| formula | symmetry | functional | remark | me* [m_e] |
|---|---|---|---|---|
| Cs₂SeCl₄Br₂ | #139 | HSE06 | - | 0.63 |
| Mg₄S₂SeTe | #160 | r2SCAN | - | 0.25 |
| LiTlTiF6 | P312 | LDA | doubtful | 7.71 |
| NaTlSe₂S | #8 | SG4 | - | 0.26 |
| LiAuF₄ (lithium tetrafluoroaurate) | #140 | optB88-vdW | doubtful | 1.85 |
| Na₃AuTe₂ | #167 | PBEsol | - | 0.30 |
| AgMg₂GaSe₄ | #121 | TASK | - | 0.23 |
| Cs₂K₂AgAuSb₂ | #2 | r2SCAN | - | 0.36 |
| Ca3Al2Se6 | R3 | TASK | - | 0.50 |
| Ba3Y4O9 | R-3 | PBEsol | - | 0.43 |
| Sr₂YAgSe₄ | #10 | LDA | - | 0.39 |
| ThOsH₆ | #166 | AK13 | doubtful | 3.51 |
| YSbV2O8 | P2 | LDA | - | 1.97 |
| GaAl3As3Bi | R3m | r2SCAN | - | 0.11 |
| KNaCdTe2 | I-4m2 | SCAN+rVV10 | - | 0.17 |
| Bi₂ScAlO₆ | #146 | PBEsol | - | 0.56 |